DFT results

r2SCAN gives Tb6Er2YSc3 [C2/m] a μ_Er (excl. 4f moments) of -0.29 μ_B and a μ_Y (excl. 4f moments) of -0.34 μ_B.